LDA gives the (010) surface of Rb2Cs2Se3S3 in Cm (8.0 Å film) an ionization energy of 4.34 eV.
WC gives a 2D form of HfZrSe4 in C2/m, #12 (2L) an ionization energy of 5.48 eV.